DFT results

Within r2SCAN, V5Mo2Ir in I4/mmm is found to have a volume-normalized absorption cross section of a small nanosphere in water (400–700 nm) of 9.2 μm²/μm³ and a volume-normalized absorption cross section of a small nanosphere in water (700–1350 nm) of 3.4 μm²/μm³.